DFT results

Crystal; Space group; Theory; Result
monoclinic CsInSb; C2/m, monoclinic; r²SCAN+rVV10; "stiffness matrix element C44 16.3 GPa; stiffness matrix element C55 15.1 GPa; stiffness matrix element C66 15.7 GPa; stiffness matrix element C15 -8.3 GPa; stiffness matrix element C25 3.4 GPa; stiffness matrix element C35 -2.0 GPa"
monoclinic Y2CuP2O; C2/m, monoclinic; r²SCAN; "stiffness matrix element C11 227 GPa; stiffness matrix element C12 78.0 GPa; stiffness matrix element C13 43.0 GPa; stiffness matrix element C22 205 GPa; stiffness matrix element C23 75.9 GPa; stiffness matrix element C33 140 GPa"